Simulation summary

The band of the rock of CH3 bonded to C (mixed with the C-C stretch of CH3 bonded to C; the 2nd highest in wavenumber of 3 such; 3 modes per cell) at the reacting site after the step N-H* + Hf(NEtMe)4 → N-Hf(NEtMe)3* + HNEtMe on NH₂-terminated α-cristobalite SiO₂(101) (4.9 NH₂/nm²) (A_cell = 1.6 nm²) was studied in PBEsol (remark: such values missed their lab check in r2SCAN+rVV10; one of several forms of this termination; the product may have lower forms), where its mean harmonic wavenumber weighted by IR intensity equals 1043 cm^-1.